We ran r2SCAN+U+V (U and V by linear response) on CsCuF3 (cesium copper fluoride) in No. 140 (element: Cu) and found that its Eg (r2SCAN+U+V) is 5.00 eV.